At the r²SCAN+rVV10 level, the band of the Si-O stretch of OH bonded to Si (mixed with the symmetric N-C stretch of CH3 bonded to N; the higher in wavenumber of 2 such; 2 modes per cell) at the reacting site after the step O-H* + Mo(NMe2)4 → O-Mo(NMe2)3* + HNMe2 on α-cristobalite SiO2(101) with 4.9 single silanols per nm² (1.6 nm² cell) (remark: such values missed their lab check in r2SCAN+rVV10; the product may have lower forms) shows an intensity-weighted mean harmonic frequency of 958 1/cm and a vibrational wavenumber in the harmonic approximation with hydrogen exchanged for deuterium of 907 1/cm.